1T'-TaTe2 (C2/m), Sb substituting for Te (site 3 of 3), 1 in 18 | HSE06+D3(BJ) | substitution energy E<sub>sub</sub> 0.9 eV
TaWS3Se (P1), P substituting for Se (next to 2 Ta and 1 W), 1 in 4 | SOGGA (remark: doubtful: it includes the strain energy of another functional's geometry) | substitution energy E<sub>sub</sub> 1.6 eV